Computed values

Crystal; Theory; Remark; Result
bilayer with GaGeTe on top of SbI3; r²SCAN+rVV10 with HSE06 band edges; -; conduction-band offset (GaGeTe minus SbI3) 0.291 eV
bilayer with PtO2 on top of SnS2; r²SCAN+rVV10 with HSE06 band edges; -; conduction-band offset (PtO2 minus SnS2) 0.190 eV
SnSe2 on WSi2N4; r²SCAN+rVV10 with HSE06 band edges; unreliable, as it has next to no gap; conduction-band offset (SnSe2 minus WSi2N4) -2.07 eV
bilayer with PbI2 on top of BiOBr; r²SCAN+rVV10 with HSE06 band edges; -; conduction-band offset (PbI2 minus BiOBr) 0.601 eV
bilayer with In2Se3-oct on top of GeS; r²SCAN+rVV10 with HSE06 band edges; unreliable, as it has next to no gap; conduction-band offset (In2Se3-oct minus GeS) -2.02 eV
bilayer with WSSe on top of WSe2; r²SCAN+rVV10 with HSE06 band edges; -; conduction-band offset (WSSe minus WSe2) 0.194 eV
bilayer with WS2 on top of ZrS2; r²SCAN+rVV10 with HSE06 band edges; -; conduction-band offset (WS2 minus ZrS2) 1.19 eV
bilayer with PtSeS on top of MoSTe; r²SCAN+rVV10 with HSE06 band edges; unreliable, as it has next to no gap; conduction-band offset (PtSeS minus MoSTe) -0.997 eV
bilayer with WSeS on top of PtTeS; r²SCAN+rVV10 with HSE06 band edges; -; conduction-band offset (WSeS minus PtTeS) 1.19 eV
bilayer with HfSeS on top of PtSeS; r²SCAN+rVV10 with HSE06 band edges; -; conduction-band offset (HfSeS minus PtSeS) -0.128 eV
bilayer with In2Se3-tet on top of SnS2; r²SCAN+rVV10 with HSE06 band edges; -; conduction-band offset (In2Se3-tet minus SnS2) 0.914 eV
bilayer with WTe2 on top of PtTe2; r²SCAN+rVV10 with HSE06 band edges; -; conduction-band offset (WTe2 minus PtTe2) 0.227 eV